Mo3 S8 W1 (space group Imm2), (010) in-plane biaxial strain of +2.4%, no out-of-plane cell relaxation by GFN1-xTB (tight binding) (remark: doubtful: it relaxed to a cell whose proportions differ from the given one's by over 8%) => orientationally averaged effective hole mass (harmonic average) 0.902 m_0, E(ε) − E(0) 12.33 meV/atom, mean in-plane stress (negative in compression) 4.474 GPa
Sr2VSO6 (space group P-1) by PBE+U => formation enthalpy -2.32 eV/atom
SrAl2HfO6 (space group R32) by DFT (r2SCAN) (remark: doubtful) => orientationally averaged effective hole mass (harmonic average) 1.753 m_0
Sr2HfNbO6 (space group P4/mmm), +0.75% uniaxial strain along [110] by DFT (LDA) => N(E) within ~0.2 eV of EF 0.243 states/eV per atom, E(ε) − E(0) 0.737 meV/atom, axial stress under uniaxial loading (tensile positive) 2.595 GPa